First-principles data

At the RPBE on rescaled rev-vdW-DF2 geometries level, subsurface F_i beneath Ni/Si-terminated NiSi(111) (axes b < a < c, the most weakly bound atom of an adsorbed layer of 10.4 F atoms/nm² (8 per cell), with the others left on the surface, most stable site up to 2.15 Å deep) (remark: the same calculation in rev-vdW-DF2 missed its lab check on pure metals; metastable, as a structure with another adatom moved lies lower; reference state: metastable, as a structure with a displaced host atom lies lower) shows a ΔE relative to on-surface F of 3.20 eV.
At the RPBE on rescaled rev-vdW-DF2 geometries level, subsurface interstitial F under the Al/Ir-terminated IrAl(110) surface (2.0 F atoms/nm², most stable site up to 2.15 Å deep) (remark: the same calculation in rev-vdW-DF2 missed its lab check on pure metals; a whole plane shifted sideways, so it may depend on the slab's size; reference state: has an imaginary mode, so a lower structure may lie near) shows a ΔE relative to on-surface F of 4.89 eV.
At the RPBE on rescaled rev-vdW-DF2 geometries level, subsurface F_i beneath Al/Ni-terminated NiAl(110) (1.4 F atoms/nm², most stable site 2.15 to 4.3 Å deep) (remark: the same calculation in rev-vdW-DF2 missed its lab check on pure metals; reference state: has an imaginary mode, so a lower structure may lie near) shows a ΔE relative to on-surface F of 3.67 eV.
According to RPBE on rescaled rev-vdW-DF2 geometries, interstitial F in the Rh(111) subsurface (the most weakly bound atom of an adsorbed layer of 10.6 F atoms/nm² (6 per cell), with the others left on the surface, most stable site 2.15 to 4.3 Å deep) (remark: the same calculation in rev-vdW-DF2 missed its lab check on pure metals; metastable, as a structure with a displaced host atom lies lower) has a ΔE relative to on-surface F of 4.43 eV.
According to rev-vdW-DF2, interstitial F in the W(110) subsurface (the most weakly bound atom of an adsorbed layer of 5.3 F atoms/nm² (3 per cell), with the others left on the surface, most stable site 2.15 to 4.3 Å deep) (remark: this method missed its lab check on pure metals) has a ΔE relative to on-surface F of 6.27 eV.
According to r²SCAN+rVV10 on rescaled rev-vdW-DF2 geometries, Si-terminated C54-TiSi2(111) with subsurface interstitial F (axes a < b < c, the most weakly bound atom of an adsorbed layer of 10.3 F atoms/nm² (7 per cell), with the others left on the surface, most stable site up to 2.15 Å deep) (remark: the same calculation in rev-vdW-DF2 missed its lab check on pure metals; the clean surface is partly reconstructed; the layer reconstructs the surface, and other reconstructions may be lower) has a ΔE relative to on-surface F of 4.14 eV.
According to RPBE on rescaled rev-vdW-DF2 geometries, interstitial F in the Ru(0001) subsurface (the most weakly bound atom of an adsorbed layer of 10.5 F atoms/nm² (6 per cell), with the others left on the surface, most stable site 2.15 to 4.3 Å deep) (remark: the same calculation in rev-vdW-DF2 missed its lab check on pure metals) has a ΔE relative to on-surface F of 5.80 eV.
At the r²SCAN+rVV10 on rescaled rev-vdW-DF2 geometries level, subsurface interstitial F under the Al-terminated θ-CuAl2(001) surface (the most weakly bound atom of an adsorbed layer of 5.5 F atoms/nm² (4 per cell), with the others left on the surface, most stable site 2.15 to 5 Å deep) (remark: the same calculation in rev-vdW-DF2 missed its lab check on pure metals) shows a ΔE relative to on-surface F of 1.54 eV.
According to BEEF-vdW on rescaled rev-vdW-DF2 geometries, subsurface F_i in MoSi2(112) (tetragonal, Si termination) (the most weakly bound atom of an adsorbed layer of 4.8 F atoms/nm² (4 per cell), with the others left on the surface, most stable site up to 2.15 Å deep) (remark: the same calculation in rev-vdW-DF2 missed its lab check on pure metals; a host atom moved far off its site) has a ΔE relative to on-surface F of 3.81 eV.
According to RPBE on rescaled rev-vdW-DF2 geometries, interstitial F in the Ir(111) subsurface (the most weakly bound atom of an adsorbed layer of 5.2 F atoms/nm² (3 per cell), with the others left on the surface, most stable site 2.15 to 4.3 Å deep) (remark: the same calculation in rev-vdW-DF2 missed its lab check on pure metals; metastable, as a structure with a displaced host atom lies over 1 eV lower; reference state: metastable, as a structure with another adatom moved lies lower) has a ΔE relative to on-surface F of 6.57 eV.
At the BEEF-vdW on rescaled rev-vdW-DF2 geometries level, atomic fluorine incorporated interstitially just below the Si-terminated (111) facet of CoSi2 (the most weakly bound atom of an adsorbed layer of 4.0 F atoms/nm² (2 per cell), with the others left on the surface, most stable site 2.58 to 5.16 Å deep) (remark: the same calculation in rev-vdW-DF2 missed its lab check on pure metals; the thin clean slab is slightly more stable with its upper planes slid; a whole plane shifted sideways, so it may depend on the slab's size) shows a ΔE relative to on-surface F of 3.95 eV.